Computed values

Crystal; Space group; System; Functional; Remark; Result
Al2As7Ga2In3; P1, no. 1; neutral As on the Ga site (site 2 of 2), 28 atoms/cell; r²SCAN; -; "average nearest-neighbor outward relaxation at the defect site 0.130 Å; maximum change in position of a host atom 0.167 Å"
Bi2Sb2STe5; P2/m; sheet, 1 layer; LDA; -; directionally averaged hole effective mass (harmonic mean) 0.619 m₀
Sc5Si2Te2; Cmce, no. 64; -; r²SCAN; -; atomic volume 21.4 Å^3/atom
CePdSb2; P4/nmm, no. 129; neutral Pd vacancy, 32-site supercell, all Δμ = 0 relative to the elemental phases; LDA; doubtful: it includes the strain energy of another functional's geometry; E_form 1.11 eV
LaY5SbAs5; P1; -; r²SCAN; -; atomic volume 26.4 Å^3/atom
WReSSe3; Pmn21; sheet, 2 layers; HSE03+SOC; doubtful: the cells may differ in a second way, such as a distortion that only some of them made, so their differences needn't come from the stated change; density of electronic states g(E) within roughly 0.2 eV on either side of the Fermi level 0.390 states/eV per atom
NiRhV2; Cmcm, no. 63; -; SG4; -; density of electronic states g(E) within roughly 0.4 eV on either side of the Fermi level 1.124 states/eV per atom
ZrNb3Al2C2; P3m1; (11-20) surface, 6.3 Å film; HSE06; -; WF 3.25 eV